First-principles data

According to rev-vdW-DF2, *Mo(NH)(CO)3 → *Mo(CO)3 + *NH on β-Mo2N(001) (Mo/N-terminated) has a Mo-N distance in the transition state (breaking bond) of 3.05 Å, a magnitude of the transition state's imaginary frequency (rigid slab) of 243 cm-1, a net Bader charge on the adsorbate in the transition state of -2.06 e and a zero-point correction to the forward barrier of -0.04 eV.
According to rev-vdW-DF2, *Mo(N(CH3)2)2 → *Mo(N(CH3)2) + *N(CH3)2 over Mo(321) has a Mo-N distance in the transition state (breaking bond) of 2.56 Å, a magnitude of the transition state's imaginary frequency (rigid slab) of 144 cm-1, a net Bader charge on the adsorbate in the transition state of -0.73 e and a zero-point correction to the forward barrier of -0.01 eV.